First-principles data

Within r2SCAN+rVV10, a sheet of SnGeSe2 is found to have a calculated energy band gap of 1.36 eV.
Within HSE06@PBE, a (0001) film of Si3N4 (silicon nitride) (about 7 Å thick) is found to have a calculated energy band gap of 3.35 eV.
Within r²SCAN, Sr2SbVO6 (Fm-3m, cubic) is found to have a calculated energy band gap of 0.00 eV.
a (11-20)-oriented SrCu2Ga surface (R-3m, rhombohedral) (6.4 Å film) was studied in revPBE+D3(BJ), where its calculated energy band gap equals 0.00 eV.